First-principles data

| crystal | symmetry | case | method | remark | result |
|---|---|---|---|---|---|
| monoclinic Hg4S3Se | No. 8 | - | Stillinger-Weber (force field) | - | shear modulus (Hill average) 22.70 GPa; Young's modulus (Hill average) 60.89 GPa; energy of mixing from HgSe and HgS in the P63mc structure 3.749 meV/atom; Poisson's ratio (Hill average) 0.341; longitudinal speed of sound in a polycrystal 3.461 km/s; transverse speed of sound in a polycrystal 1.700 km/s |
| YNbN2O | Ima2 | - | r²SCAN | - | bulk modulus 191 GPa |
| Nb2Ta8Zr | - | thin (001)-oriented layer, around 7 Å in thickness, indices relative to the ordered structure's axes, outermost Ta exchanged for Hf | GGA-PBEsol | - | work function 3.67 eV |
| monoclinic Ag2CaF8Zn | No. 12 | (010) face, 10.3 Å thick | HSE | - | density of states within about 0.2 eV of the Fermi level 0.312 states/eV per atom |
| monoclinic TaTi4W13 | No. 8 | middle pair | EAM (force field) | doubtful: the cells may differ in a second way, such as a distortion that only some of them made, so their differences needn't come from the stated change | interaction energy of the pair (negative for attraction) -0.031 eV |
| monoclinic Hf4NiPd3Ti4 | No. 6 | - | GGA-PBEsol | - | calculated band gap 0.00 eV |
| cubic Ba2InO6Os | No. 225 | Rb dopant on a Ba site, sublattice concentration 1/6 | GGA-PBEsol | not the ground state; doubtful | calculated widest gap near the Fermi level 0.727 eV |
| Si4GeSn3 | P3m1 | In substituting for Sn (site 1 of 3), 16.7% In | WC | - | density of states within about 0.4 eV of the Fermi level 0.154 states/eV per atom |